We ran PBEsol on a neutral Ga vacancy (V_Ga) in orthorhombic Ga2 Sn1 Sr5 in Fmmm (32-atom cell, from the pure elements) and found that its defect formation energy is 1.23 eV.
When a neutral Br vacancy (V_Br) (site 1 of 4) in orthorhombic Br5 P1 in Pbcm (48-atom cell, Br-rich) is calculated with optB86b-vdW (remark: doubtful: it includes the strain energy of another functional's geometry), the defect formation energy is 1.84 eV.
We ran PBEsol on a neutral Sb vacancy (V_Sb) in rhombohedral S1 Sb1 Ti2 in R3m (52-atom cell, from the pure elements) (remark: doubtful) and found that its defect formation energy is 2.15 eV.
When a neutral Ta antisite on the Nb site (Ta_Nb) (site 2 of 2) in trigonal C3 Nb1 Ta1 V1 in P3m1 (48-atom cell, from the pure elements) is calculated with PBEsol, the defect formation energy is -0.13 eV.
We ran PET-MAD-S 1.6 (machine-learned potential) on a neutral Ga vacancy (V_Ga) (next to 1 Ga, 1 Ir and 7 Sc) in monoclinic Ga3 Ir1 Sc3 in C2/m (42-atom cell, from the pure elements) and found that its defect formation energy is 1.49 eV.
When a neutral Sn vacancy (V_Sn) (site 2 of 3) in trigonal ordered Sn₀.₁₈₇₅Ge₀.₆₈₇₅Si₀.₁₂₅ in P3m1 (48-atom cell, from the pure elements) is calculated with PBEsol (remark: doubtful), the defect formation energy is 1.64 eV.
We ran SevenNet-l3i5 (machine-learned potential) on a neutral In-on-Sn antisite in Sr2PdIn2Sn4 in I4/mmm (36-atom cell, from the pure elements) and found that its defect formation energy is -0.21 eV.
We ran PET-OMat-S (machine-learned potential) on a neutral Si vacancy (V_Si) (site 3 of 10) in monoclinic ordered Ge₀.₅Si₆.₅C in Cm (32-atom cell, from the pure elements) and found that its defect formation energy is 1.52 eV.
We ran LDA on a neutral F vacancy (V_F) in rhombohedral F6 K1 Os1 in R3̄ (24-atom cell, from the pure elements) (remark: doubtful: it includes the strain energy of another functional's geometry) and found that its defect formation energy is 4.78 eV.
When a neutral Sc vacancy (V_Sc) in tetragonal Al1 C1 Sc2 Zr1 in P4/mmm (30-atom cell, from the pure elements) is calculated with rMS-RPBEl (remark: doubtful: it includes the strain energy of another functional's geometry), the defect formation energy is 3.42 eV.
We ran HSE06 on a neutral Be vacancy (V_Be) in cubic Be1 Ti1 in Pm3̄m (64-atom cell, Be-rich) (remark: doubtful: it includes the strain energy of another functional's geometry) and found that its defect formation energy is 1.92 eV.
We ran r2SCAN on a neutral N vacancy (V_N) (next to 2 Ge and 2 Si) in rhombohedral Ge3 Hf1 N8 Si2 in R3m (28-atom cell, from the pure elements) and found that its defect formation energy is 3.61 eV.
When a neutral Sr vacancy (V_Sr) (site 1 of 2) in trigonal Li1 O9 Ru2 Sr3 in P3̄ (45-atom cell, from the pure elements) is calculated with r2SCAN+SOC (remark: doubtful: it includes the strain energy of another functional's geometry), the defect formation energy is 7.41 eV.
When a neutral Si vacancy (V_Si) (site 2 of 2) in orthorhombic Na1 Pd3 Si2 in Imm2 (36-atom cell, from the pure elements) is calculated with r2SCAN+SOC (remark: doubtful: it includes the strain energy of another functional's geometry), the defect formation energy is 2.08 eV.
When a neutral Cs vacancy (V_Cs) in cubic Cs2 F6 Na1 Tl1 in Fm3̄m (40-atom cell, from the pure elements) is calculated with PBEsol+D3(BJ) (remark: doubtful: it includes the strain energy of another functional's geometry), the defect formation energy is 7.65 eV.
When a neutral Sr vacancy in SrAuZn2Sn in I4mm (25-atom cell, from the pure elements) is calculated with PBEsol, the defect formation energy is 3.35 eV.
When a neutral In vacancy (V_In) (site 1 of 2) in triclinic As1 In1 Pd3 in P1 (30-atom cell, from the pure elements) is calculated with HSE06 (remark: doubtful: it includes the strain energy of another functional's geometry), the defect formation energy is 1.83 eV.
When a neutral I vacancy (V_I) (site 3 of 4) in monoclinic I4 Zr1 in C2/c (40-atom cell, Zr-rich) is calculated with rVV10, the defect formation energy is 1.30 eV.
When a neutral Pd interstitial in La2PdCuGe2 in P-6m2 (24-atom cell, from the pure elements) is calculated with optB88-vdW (remark: doubtful: it includes the strain energy of another functional's geometry), the defect formation energy is 0.55 eV.
We ran HSE06 on a neutral Ca antisite on the Ni site (Ca_Ni) in monoclinic Al8 Ca1 Ni4 in C2/m (26-atom cell, from the pure elements) (remark: doubtful: it includes the strain energy of another functional's geometry) and found that its defect formation energy is 5.00 eV.
When a neutral Ni antisite on the Co site (Ni_Co) in tetragonal Co1 Cu1 Ni2 in P4/mmm (32-atom cell, from the pure elements) is calculated with PBEsol, the defect formation energy is 0.05 eV.
When a neutral La-on-Y antisite in La2YLuO6 in P21/c (40-atom cell, from the pure elements) is calculated with PBEsol, the defect formation energy is 1.21 eV.
When neutral interstitial I (Iᵢ) in hexagonal H1 I1 O1 Sr1 in P6₃mc (32-atom cell, from the pure elements) is calculated with PBEsol, the defect formation energy is 2.02 eV.
When a neutral Sc vacancy (site 2 of 3) in Sc5TiAs6 in C2/m (36-atom cell, from the pure elements) is calculated with HSE06 (remark: doubtful: it includes the strain energy of another functional's geometry), the defect formation energy is 4.38 eV.
When neutral interstitial Cu (Cuᵢ) in monoclinic ordered Sr₀.₅Ca₀.₅PbTe₂ in P2/m (32-atom cell, from the pure elements) is calculated with PBEsol, the defect formation energy is 1.63 eV.
When a neutral La vacancy (V_La) (site 1 of 2) in tetragonal Cd2 La2 O2 P1 Sb1 in P4mm (32-atom cell, from the pure elements) is calculated with PBEsol (remark: doubtful), the defect formation energy is 6.55 eV.
We ran r2SCAN on a neutral Fe vacancy (next to 9 Fe, 1 Mn and 2 Ni) in MnFe4Ni in P-1 (36-atom cell, from the pure elements) (remark: doubtful: it includes the strain energy of another functional's geometry) and found that its defect formation energy is 0.68 eV.
We ran PBEsol on a neutral Zr vacancy (V_Zr) (site 2 of 5) in tetragonal Al3 Hf1 Zr12 in P4/mmm (32-atom cell, from the pure elements) and found that its defect formation energy is 2.08 eV.
We ran SCAN+rVV10 on neutral interstitial C (Cᵢ) in rhombohedral C1 P3 Se3 Y8 in R3̄m (30-atom cell, from the pure elements) (remark: doubtful: it includes the strain energy of another functional's geometry) and found that its defect formation energy is -0.45 eV.
We ran PET-OMat-S (machine-learned potential) on a neutral P interstitial in K2P3 in Fmmm (30-atom cell, P-rich) and found that its defect formation energy is 0.77 eV.
We ran PET-MAD-S 1.6 (machine-learned potential) on a neutral B interstitial in HfTi4NbN6 in Pm (24-atom cell, from the pure elements) and found that its defect formation energy is 5.62 eV.
We ran r2SCAN on a neutral Pd antisite on the Y site (Pd_Y) in trigonal Pd1 Sn1 Y1 in P31m (27-atom cell, from the pure elements) and found that its defect formation energy is 2.74 eV.